First-principles data

Pb2BiFeO6 (C2/m, No. 12) / r2SCAN+U / average Bader volume of Pb: 19.7 Å3 / average Bader volume of Bi: 12.3 Å3 / average Bader volume of Fe: 7.5 Å3 / average Bader volume of O: 12.7 Å3
SrLa2WO7 (P21/c, No. 14) / r²SCAN / average Bader volume of Sr: 16.8 Å3 / average Bader volume of La: 17.8 Å3 / average Bader volume of W: 8.7 Å3 / average Bader volume of O: 13.7 Å3
CaPd2F6 (C2/c, No. 15) / r²SCAN / average Bader volume of Ca: 12.7 Å3 / average Bader volume of Pd: 16.2 Å3 / average Bader volume of F: 14.6 Å3
Hf4PdGa (I422) / r²SCAN / average Bader volume of Hf: 18.7 Å3 / average Bader volume of Pd: 22.2 Å3 / average Bader volume of Ga: 20.3 Å3